Formula & Symmetry & System & Functional & Remark & Result & experiment \\
\hline
Ca2PdIn & P4/mmm & Cd substituting for In, 1 in 8 & r2SCAN+SOC & doubtful: it includes the strain energy of another functional's geometry & substitutional energy 0.29 eV & - \\
CaMgCu & P-62m & (10-10) surface, 13.0 Å film & r2SCAN+D3(BJ)-ATM & doubtful & density of states within about 0.2 eV of the Fermi energy 0.609 states/eV per atom & - \\
Sr2MgAg & Fm-3m & La on the Sr site (La_Sr), 1-in-16 replacement & WC & doubtful: it includes the strain energy of another functional's geometry & substitutional energy -0.06 eV & - \\
Ti4C2SbP & P-6m2 & - & PET-MAD-S 1.6 (machine-learned potential) & - & elastic stiffness coefficient c44 104.6 GPa; VRH Poisson's ratio 0.227; polycrystalline longitudinal sound velocity 7.046 km/s; S-wave velocity of the polycrystalline material 4.186 km/s; ΘD (elastic) 576.8 K & - \\
La3Pd5Si & C2/m & - & rVV10 & - & density of states within about 0.4 eV of the Fermi energy 0.532 states/eV per atom & - \\
GeSi5 & R3 & neutral interstitial H (H_i), Si-rich limit, 48-atom supercell & r2SCAN & - & formation energy 1.68 eV & - \\
TiS2 (titanium disulphide) & I41/amd & Te on the Ti site (Te_Ti), 1-in-8 replacement & HSE06 & doubtful: it includes the strain energy of another functional's geometry & substitutional energy 4.70 eV & - \\
Sc2Co6B & Fm-3m & - & PBEsol+DMFT & - & largest screened d-shell local moment in the paramagnetic phase 0.309 Bohr magnetons; largest instantaneous d-shell magnetic moment 1.441 Bohr magnetons & - \\
(11-20)-oriented ordered ScTe0.5S0.5 surface & R3m & t_film = 3.8 Å & v2-sregTM & - & computed bandgap energy 0.00 eV & - \\
(110)-oriented CdSn3Te4 surface & P4/mmm & t_film = 12.4 Å & HSE06 & doubtful & computed lowest direct bandgap 0.708 eV & CdSn3Te4 (rock salt, Fm-3m): optical gap 0.8 eV (film, 298 K, direct, approximate, optical transmission) \\
ScPtAl & Pnma & - & SevenNet-l3i5 (machine-learned potential) & - & frequency of the lowest Γ-point optical mode (negative values denote imaginary frequencies) 41.34 1/cm & - \\
WP2 & Cmc21 & - & PBEsol & - & density of states within about 0.4 eV of the Fermi energy 0.185 states/eV per atom & - \\